First-principles data

r²SCAN predicts that Hf4Ti3N7 (C2/m, No. 12) (-2% [010] uniaxial strain) has a longest distance from Ti to its first shell of neighbours of 2.295 Å and a mean transverse strain of 0.508 %.